Calculated properties

PET-OMat-S (machine-learned potential) run on ScCo2Sn in Fm-3m finished: wavenumber of the lowest-lying optical phonon at the Brillouin zone centre (negative if imaginary) = 183.4 1/cm